Computed values

Sr2Si3O8 (C2/m) by LDA (remark: doubtful: it includes the strain energy of another functional's geometry) → heat of formation -3.21 eV atom⁻¹
PbLa3Te4 (Cmmm) by AM05 → near-Fermi-level density of states (DOS, window half-width ≈ 0.2 eV) 0.733 states/eV per atom
CuTlSe2 (P-4m2) by HSE06 → theoretical energy gap 0.00 eV
La2Au6Tl (P-3m1) by optB88-vdW → heat of formation -0.50 eV atom⁻¹
Cu4In3Bi (C2/m) by r2SCAN → near-Fermi-level density of states (DOS, window half-width ≈ 0.4 eV) 0.368 states/eV per atom
RaSrSTe (P21/m), Pm order with 50% unlike pairs by HSE06 → mean atomic volume 36.5 A^3/atom
Ti2FeIr2PdZn2 (P-4m2) by r2SCAN → heat of formation -0.57 eV atom⁻¹
V4FeSe4 (I4/m), on the lattice of V4FeS4 by PBEsol → net magnetic moment μ 0.22 μB/atom
Li3TaO4 (trilithium tantalate) (Pmn21), at 5 GPa by r2SCAN → hole effective mass (harmonic mean over directions) 2.143 m₀
Ir2HgGa (P4/mmm) by r2SCAN (remark: doubtful) → reflectivity R(λ = 589 nm) 46.20 %, optical extinction coefficient at a wavelength of 589 nm 2.523, real part of the complex refractive index at 193 nm 2.327
MgIrLi2 (F-43m) by PBEsol → mean atomic volume 14.6 A^3/atom
Au2CdSiS4 (I-42m) by HSE06 → theoretical smallest direct gap 1.026 eV